Computed values

We ran PBE on In incorporated on the Ge sublattice in Si7Ge in Cm, #8 (1 of 4 replaced) (remark: doubtful) and found that its net spin magnetization integrated over the cell is 0.089 μB and its highest spin moment of any atom is 0.010 μB.